When the reaction AlI3* → Al vacancy + AlI3(g) at a top Al atom (originally bonded to 3 O and 3 F) on fluorine-passivated α-Al2O3(0001) with 15.3 fluorine atoms per nm² (surface unit cell of 1.37 nm²) is calculated with HSE06-D3(BJ)//r2SCAN+rVV10 (remark: not checked against measurements), the energy change on desorption of the etch product is 1.21 eV. When the reaction Sc(HCOO)3* + 3 H* (on O) → Sc vacancy holding 3 H + Sc(HCOO)3(g) at a top Sc atom (originally bonded to 5 O) on clean Sc2O3(111) slab with the bixbyite structure (surface unit cell of 1.67 nm²) is calculated with RPBE//r2SCAN+rVV10 (remark: not checked against measurements; a state may be metastable; the last uptake includes an O atom's return to its site), the energy change on desorption of the etch product is 2.55 eV. When the reaction Pb(acac)* + F* → Pb vacancy + PbF(acac)(g) at a top Pb atom (originally bonded to 7 F) on β-PbF2(111) slab (surface unit cell of 1.35 nm²) is calculated with r2SCAN+rVV10 (remark: not checked against measurements; the vacancy's form may be peculiar to r2SCAN+rVV10), the energy change on desorption of the etch product is 2.57 eV. When the reaction Zn(acac)* + Cl* → Zn vacancy + ZnCl(acac)(g) at a top Zn atom (originally bonded to 4 Cl) on δ-ZnCl2 (100) slab (surface unit cell of 1.82 nm²) is calculated with r2SCAN+rVV10 (remark: not checked against measurements), the energy change on desorption of the etch product is 2.29 eV. When the reaction Mg(TMEDA)* + 2 F* → Mg vacancy + MgF2(TMEDA)(g) (TMEDA = tetramethylethylenediamine) at a top Mg atom (originally bonded to 5 F) on MgF2(110) (surface unit cell of 1.58 nm²) is calculated with ωB97M-V//r2SCAN+rVV10 (remark: not checked against measurements), the energy change on desorption of the etch product is 5.98 eV. When the reaction Ru(HCOO)* → Ru(HCOO)(g) at the added Ru atom (originally bonded to 3 Ru) on Ru(0001) slab with an adatom (surface unit cell of 1.57 nm²) is calculated with rev-vdW-DF2//r2SCAN+rVV10 (remark: not checked against measurements; its electronic state is in doubt), the energy change on desorption of the etch product is 5.69 eV. We ran rev-vdW-DF2//r2SCAN+rVV10 on the reaction Hf(Me2amd)* + 3 F* → Hf vacancy + HfF3(Me2amd)(g) (Me2amd = N,N'-dimethylacetamidinate) at a top Hf atom (originally bonded to 6 F) on amorphous form of HfF4 (surface unit cell of 1.39 nm²) (remark: not checked against measurements; one site of one small amorphous model) and found that its energy change on desorption of the etch product is 2.89 eV. We ran HSE06-D3(BJ)//r2SCAN+rVV10 on the reaction Zn(DME)* + 2 F* → Zn vacancy + ZnF2(DME)(g) (DME = 1,2-dimethoxyethane) at a top Zn atom (originally bonded to 4 F and 1 O) on fluorinated wurtzite ZnO(10-10), with 11.9 F per nm² (1.34 nm² cell) (remark: not checked against measurements; the surface is metastable, as it has a lower form) and found that its energy change on desorption of the etch product is 2.76 eV. When the reaction Sc(TMEDA)* + 3 F* → Sc vacancy + ScF3(TMEDA)(g) (TMEDA = tetramethylethylenediamine) at a top Sc atom (originally bonded to 5 F) on ScF3(100) slab at its fivefold-coordinated site (surface unit cell of 1.62 nm²) is calculated with r2SCAN+rVV10 (remark: not checked against measurements; the vacancy's form may be peculiar to r2SCAN+rVV10), the energy change on desorption of the etch product is 5.26 eV. When the reaction Cu(HCOO)* + Cl* → Cu vacancy + CuCl(HCOO)(g) at a top Cu atom (originally bonded to 4 Cl) on CuCl2(001) (1.67 nm² cell) is calculated with HSE06-D3(BJ)//r2SCAN+rVV10 (remark: not checked against measurements; a lower magnetic state may exist; its electronic state is in doubt), the energy change on desorption of the etch product is 3.05 eV. When the reaction Ni(acac)2* → Ni vacancy + Ni(acac)2(g) at a top Ni atom (originally bonded to 5 F) on NiF2(110) (1.20 nm² cell) is calculated with rev-vdW-DF2//r2SCAN+rVV10 (remark: not checked against measurements; another spin state is close in energy; crowded by its periodic images), the energy change on desorption of the etch product is 2.29 eV. When the reaction Al(NMe2)* + 2 F* → AlF2(NMe2)(g) at the added Al atom (originally bonded to 5 F) on α-AlF3(01-12) with one added AlF3 unit (1.92 nm² cell) is calculated with ωB97M-V//r2SCAN+rVV10 (remark: not checked against measurements), the energy change on desorption of the etch product is 3.91 eV.